Calculated properties

TeZn [Cmcm, No. 63] / r2SCAN+rVV10 / D(E_F) with spin-orbit interaction: 0.28 per eV per atom
SSb2Te2 [R-3m, No. 166] / r2SCAN+rVV10 / D(E_F) with spin-orbit interaction: 0.001 per eV per atom
AlSbSe4 [C2/m] / r2SCAN+rVV10 / D(E_F) with spin-orbit interaction: 0.31 per eV per atom
NiIrSe4 [C2/m] / r2SCAN+rVV10 / D(E_F) with spin-orbit interaction: 0.35 per eV per atom